Calculated properties

crystal	case	functional	remark	isotropic hyperfine constant A_iso of ¹H [MHz]	principal value of A(¹H) with the smallest magnitude [MHz]	principal hyperfine parameter Aii of ¹H (second largest in magnitude) [MHz]	largest-magnitude eigenvalue of the ¹H hyperfine matrix [MHz]
amorphous Ga-Zn oxide (Ga:Zn = 5:1)	H atom (neighbours Ga at 1.61 Å (which has 3 O); nearest O at 2.54 and 2.57 Å; H at 1.82 Å) at an O vacancy holding two H (charge +1; as two H on metals; the missing O was bonded to 2 Ga and 1 Zn; nearest metals Ga at 1.8 Å, Ga at 2.2 Å, Zn at 2.3 Å, Ga at 2.9 Å and Ga at 3.2 Å)	LAK on r2SCAN geometries	a learned potential made the glass; the structure isn't a minimum in HSE06; this form is never the stable one in HSE06	343	339	342	349